At the HSE06-D3(BJ) on r2SCAN+rVV10 geometries level, 6-layer WS2 with AbA BcB CaC AbA BcB CaC stacking (stacking notation starts at the bottom, capitals mark anions) (remark: not checked against measurements) shows a ΔV (top vacuum − bottom vacuum) of -245.2 mV and a 2D sheet polarization normal to the plane (positive toward the top) of -2.171 pC/m.

At the transition-state theory on HSE06-D3(BJ)//r2SCAN+rVV10 level, the reaction Mo(PhEt)2 → Mo(PhEt)* + PhEt (Mo(PhEt)2 = bis(ethylbenzene)molybdenum) on a-Si3N4 with an areal density of 4.3 per nm² for NH2 and 4.3 per nm² for NH (1.16 nm² supercell, gas pressure 10 Pa) (remark: r2SCAN+rVV10 missed its lab check on sticking probabilities; a lower path may exist; a structure isn't fully relaxed; an upper limit; crowded by its periodic images; from a constrained structure, not a true saddle; its edge-sharing tetrahedra may be unusually reactive; one patch of a glass that a learned potential made; the slab has a lower form; with estimated vibrations) shows a log10 of the site-normalized net reaction rate in s⁻¹ at 150 °C, with competing channels neglected of -12.9, a log10 of the site-normalized net reaction rate in s⁻¹ at 250 °C, with competing channels neglected of -11.0, a log10 of the site-normalized net reaction rate in s⁻¹ at 350 °C, with competing channels neglected of -9.7 and a log10 of the site-normalized net reaction rate in s⁻¹ at 450 °C, with competing channels neglected of -8.7.

At the DD-r2SCAN level, a nearest-neighbor V_{O}–V_{O} pair in HfO2 [Pca2_1] (global-minimum configuration found for each charge state) (remark: the pair may not be bound; not checked against measurements) shows a ΔV_rel (q = +4, E_F = E_V) of 0.0 Å^3, a relaxation volume in charge state +4 with the Fermi level at the conduction band minimum of 7.2 Å^3, a sensitivity of the defect formation energy to biaxial tensile strain in the (001) plane, charge state +4, electron chemical potential at the VBM of 51 meV/% and a strain sensitivity of the charged-state formation energy at the VBM, q = +4, uniaxial tensile stress along [100], signed per unit tensile strain of 24 meV/%.

According to RPBE-D3//r2SCAN+rVV10, acetic acid adsorbed on hydroxylated bixbyite In2O3(111), with 3.4 bridging OH per nm² (undissociated, 0.56 molecules/nm²) (remark: not checked against measurements; at best metastable, as a reacted form is lower in r2SCAN+rVV10) has a ΔE_ads (negative means binding) of -0.30 eV.

At the DD-PBE0 level, an interstitial N2 molecule in amorphous In-Ga-Zn oxide (In:Ga:Zn = 5:1:6) (at a site beside a void where it rests at charge 0 as an N2 molecule, with N bonded to Zn at 2.42 Å, and N bonded to Zn at 2.36 Å, Fermi level at the conduction band minimum, against N2 gas) (remark: a learned potential made the glass; not checked against measurements; without dispersion; one site in one model; includes a lasting rearrangement of the glass) shows a formation energy of the defect in the 0 charge state of 1.87 eV.

According to HSE06 (relaxed in HSE06), one N atom replacing one O atom in amorphous In-Zn oxide (In:Zn atomic ratio 5:1) (at an O site with original In–O bond lengths of 2.06, 2.13 and 2.24 Å) (remark: a learned potential made the glass; not checked against measurements, and a related check on crystals missed; the RPA puts such levels lower in energy; one site in one model; includes a lasting rearrangement of the glass) has a trap depth E_c − E_t (+/-) of -0.15 eV.

According to r2SCAN ΔSCF on r2SCAN+rVV10 geometries, a C atom (in CH3Zn; bonded to 3 H and Zn) of reacted ZnMe2 (split into CH3Zn (on O) and CH3 (on In)) on clean a-InGaZnO4 slab (coverage 0.86 × 10¹⁴ cm⁻²) (remark: not checked against measurements; one small patch, and a learned potential made the glass; other products may be lower) has a core-level C 1s binding-energy shift (relative to C bonded to 3 H and Zn in gaseous ZnMe2) of -0.75 eV, an initial-state part of the C 1s shift (relative to C bonded to 3 H and Zn in gaseous ZnMe2) of 0.59 eV and a final-state (screening) part of the C 1s shift (relative to C bonded to 3 H and Zn in gaseous ZnMe2) of -1.34 eV.

According to DLPNO-CCSD(T)/CBS//B3LYP-D4 plus ωB97M-V/SMD solvation with no outer waters and a literature proton hydration energy, the acid ionization [Cu(C2H4NO2)(H2O)](aq) ⇌ H⁺(aq) + [Cu(C2H4NO2)(OH)]⁻(aq) (ligand, in any protonation state: glycinate) (remark: the same calculation in ωB97M-V/SMD missed its lab check; the method's mean absolute error on like measurements is 4.4 log units) has an ionisation constant pKa at 25 °C of 10.2.